## gas-phase reaction Hf(tBu)(NMe2)3 → HfH(NMe2)3 + Me2C=CH2
ωB97M-V//PBE0-D3(BJ) results
remark: not checked against measurements
ΔH‡ (298 K), one step: 141.7 kJ/mol
one-step activation free energy at 298 K and 1 bar: 143 kJ/mol
one-step activation free energy at 500 K and 1 bar: 144 kJ/mol
one-step activation free energy at 700 K and 1 bar: 144 kJ/mol

## otherwise H-covered Si(001)-2×1, with its top three layers of Ge, reaction Cl* + H* → HCl(g) (recombinative desorption) with one atom from each of two neighbouring top atoms that aren't dimerised (GeH-Cl and GeH-H), 2.36 nm² simulation cell
transition-state theory on r²SCAN+rVV10 results
remark: this method missed its lab check on barriers; a lower path may exist
log10 of k in 1/s for the activated step at a temperature of 400 °C: -0.3
log10 of k in 1/s for the activated step at a temperature of 600 °C: 2.8
log10 of k in 1/s for the activated step at a temperature of 800 °C: 4.8
log10 of k in 1/s for the activated step at a temperature of 1000 °C: 6.2

## a Si vacancy near the interface of SiO2 on the polar faces of 4H-SiC, 5.8 Å into the 4H-SiC from interface 1, the Si face, (0001), of 4H-SiC against SiO2, at a site bonded to 4 C
HSE06 results
remark: one site in one model; the defect moves or rebonds away from this site
net spin polarization N↑ − N↓ in charge state 0: 2 μB
shortest C-C distance across the vacancy in charge state 0: 1.52 angstrom
largest atomic Hirshfeld spin population, on C, charge state 0: 0.47 μB

## CoCl2 (10-14), reaction Co* + 2 Cl* + H2(g) → Co vacancy + CoHCl(g) + HCl(g) at a top Co atom (originally bonded to 5 Cl), in-plane supercell area: 1.49 nm2
rev-vdW-DF2//r²SCAN+rVV10 results
remark: r2SCAN+rVV10 missed its lab check on which materials etch; a structure isn't fully relaxed; its electronic state is in doubt
overall energy of reaction per atom etched: 3.82 eV

## clean (10-10) surface of InN, reaction In(CH3)3(g) → In(CH3)2* + CH3* (dissociative adsorption; In(CH3)2 goes to the N atom and CH3 to the In atom) at two bonded surface atoms (bare In and bare N), 1.61 nm² simulation cell
r²SCAN+rVV10 results
zero-point vibrational energy (ZPVE) correction to the adsorption energy of the reactant before it reacts: 0.03 eV
zero-point energy correction to the reaction energy from the separated reactants to the product: 0.06 eV

## elemental silver (Ag) (Fm-3m, #225), Ga_Ag at the (111) intrinsic stacking fault
RPBE on rescaled r²SCAN geometries (VASP) results
remark: not checked against measurements
segregation energy at the site closest to the fault plane (negative = bound): -0.011 eV

## one Sn atom on free-standing monolayer 1H-WS2 with one S vacancy in the upper face
HSE06+rVV10 on r²SCAN+rVV10 geometries results
remark: the same calculation in r2SCAN+rVV10 missed its lab check
Eb at the lowest-energy site, relative to the free atom (positive = bound): 3.39 eV
energy at the top of the pass-through barrier, relative to the atom far from the sheet: 4.78 eV
relative energy of the deepest site (zero: adatom on pristine sheet): -2.40 eV
relative energy of the pass-through transition state (zero: adatom on pristine sheet): 5.76 eV

## a shorted capacitor of wurtzite Al0.67Sc0.33N (0001) between Al(001) electrodes, 8 cation planes thick, ordered alloy with zigzag chains of the rarer cation, fcc Al strained to fit the film, abrupt single-domain model
r²SCAN+rVV10 results
remark: not checked against measurements
bulk ⟨Δz⟩ (mean out-of-plane polar cation–anion offset): 0.50 angstrom

## one Ti atom on free-standing pristine monolayer h-BN, at 2% biaxial tension, where it lands
r²SCAN+rVV10 results
remark: this method missed its lab check
out-of-plane distance from the centre plane of the sheet: 2.00 angstrom

## diamond cubic elemental silicon, Cd substitutional (Cd_Si)
DD-RSH-CAM results
remark: unreliable, as a larger cell changes the relaxation energy greatly
mean energy of the phonons coupled to hole capture by a centre of charge -1: 46 meV

## the gas-phase dissociative ionization e⁻ + IrF3(NH2) → IrF3⁺ + NH2 + 2 e⁻
B2GP-PLYP-D3(BJ)//ωB97X-D3(BJ) results
remark: not checked against measurements; includes a large, rough spin-orbit shift; a ground state's spin is unsure
0 K thermochemical threshold energy: 13.88 eV

## gas-phase reaction Al(iPr-amd)(C2H5)2 → AlH(iPr-amd)(C2H5) + C2H4, iPr-amd: N,N'-diisopropylacetamidinate
ωB97M-V//PBE0-D3(BJ) results
remark: this method missed its lab check on main-group barriers
enthalpy of activation at 298 K for a single step: 212.4 kJ/mol

## the reaction AlHCl2* → AlHCl* + Cl* on Al/Ir-terminated IrAl(110)
harmonic transition-state theory on RPBE//rev-vdW-DF2 results
log10 of the reactive sticking probability at 300 °C: 0.0

## TS of the ligand exchange MoF6(g) + Al(CH3)2Cl(g) → MoClF5(g) + Al(CH3)2F(g), singlet pathway, elementary step 2 of 2
ωB97X-D3(BJ) results
Mo–F separation for the bond that undergoes scission in the reaction: 3.07 angstrom
Mayer bond index of the Mo-F bond that the reaction cleaves: 0.09
Al–Cl separation for the bond that undergoes scission in the reaction: 2.55 angstrom
Mayer bond index of the Al-Cl bond that the reaction cleaves: 0.27
molybdenum–chlorine distance for the bond that the reaction forms: 2.36 angstrom
Mayer bond order of the Mo–Cl bond formed in the reaction: 0.91

## BaPdSi3 (I4mm, #107), crystal structure from r2SCAN
r²SCAN + Boltzmann transport with a constant mean free path results
remark: this method missed its lab check; the bands' parts of the mean Hall coefficient nearly cancel, so unequal scattering could change even its sign
apparent charge-carrier density from the modulus of the mean Hall constant at 295 K: 15.0 ×10²² cm⁻³
Hall mobility per nm of mean free path at 295 K: 0.270 cm2/V·s

## interface model 3 of SiO2 on Si(001), Si dangling bond (backed by three Si, a model of the Pb1 centre) near the interface, 1.0 Å into the Si from interface 1, total charge 0, reaction: Si• + H2 → Si-H + H
RPBE results
remark: one path at one site in one model; the same calculation in HSE06 missed its lab check
EIS − E(DB⁰) − E(H2, gas): 0.41 eV
ETS − E(DB⁰) − E(H2, gas): 1.74 eV
energy change from the isolated neutral dangling bond and gaseous H2 to the final state: 1.57 eV
reaction energy ΔEr with non-interacting reactants and non-interacting products: 1.46 eV